Simulation summary

Compound & Symmetry & Functional & Calculated least direct gap [eV] & experiment \\
\hline
orthorhombic barium cerate & Pnma & HSE & 4.13 & band gap = 3.2 eV (perovskite) \\